[DFT-LDA] C₅FeO₅ (space group C2/c), external pressure of 6 GPa: calculated energy band gap = 3.34 eV
[HISS] Y2NiO4 (space group I4/mmm): calculated energy band gap = 3.43 eV